Within PBEsol, the band of the bend of OH bonded to Si (mixed with the Si-O stretch of OH bonded to Si; motion of the slab's own bonds; the highest in wavenumber of 3 such; one mode per cell) at the reacting site before the step O-H* + O-MoOCl3* → (O)2MoOCl2* + HCl (earlier: MoOCl4 binds at O-H and loses Cl as HCl) on amorphous SiO2 with 4.1 OH per nm² (1.5 nm² cell) (remark: not checked against measurements; one small patch, and a learned potential made the glass) is found to have an IR intensity per cell with the field normal to the surface of 27 km/mol. Within r2SCAN+rVV10, the band of the torsion of NH2 bonded to Mo (one mode per cell) at the reacting site after the step N-MoCl4* + NH3 → N-MoCl3(NH2)* + HCl (earlier: MoCl5 binds at N-H and loses Cl as HCl; one surface proton had also moved) on β-Si3N4(0001) with NH2 and NH coverages of 6.0 and 6.0 nm⁻² (cell area 1.5 nm²) (remark: not checked against measurements; the product may have lower forms; less sure, as it couples to atoms that were held) is found to have an IR intensity per cell with the field normal to the surface of 1.2 km/mol. The band of the bend of SiH bonded to three Si (4 modes per cell) at the reacting site after the step O-H* + MoO2Cl2 → O-MoO2Cl* + HCl on Si(100)-(2×1) with coadsorbed OH and H (one pair per dimer, all OH along one edge of the dimer row) (cell area 1.2 nm²) was studied in r2SCAN+rVV10 (remark: not checked against measurements; the product may have lower forms), where its IR intensity per cell with the field normal to the surface equals 0.3 km/mol. Within rev-vdW-DF2, the band of the O-H stretch of OH bonded to three Y (2 modes per cell) at the reacting site before the step O-H* + MoO2Cl2 → O-MoO2Cl* + HCl on Y2O3(111) (bixbyite, hydroxylated, 3.1 bridging OH/nm²) (cell area 1.9 nm²) (remark: not checked against measurements) is found to have an IR intensity per cell with the field normal to the surface of 19 km/mol.